ScGe2GaTe5 (P3m1, No. 156) / LDA / density of states within about 0.2 eV of the Fermi level 0.342 states/eV per atom